Computed values

According to HSE06, AlCuLa2O6 in R-3, #148 has a calculated band gap of 2.39 eV.

According to HSE06, Gd8PbO13 in C2/m, #12 has a calculated band gap of 3.14 eV.

According to HSE06, SrSnNb4O12 in P-1 has a calculated band gap of 2.91 eV.

According to r²SCAN, Ba2Sr2Ga2TiTeO12 in R-3m has a calculated band gap of 1.65 eV.

According to r²SCAN, Zn2AuCu3 in C2/m, #12 has a calculated band gap of 0.00 eV.

According to r²SCAN, TiWMn2 in Fm-3m has a calculated band gap of 0.00 eV.

According to G0W0 with spin-orbit coupling, Bi8Mo7Se14S12 in P3 has a calculated band gap of 0.25 eV.

At the HSE06 level, PtRb2TeO5 in Cmcm, #63 shows a calculated band gap of 3.03 eV.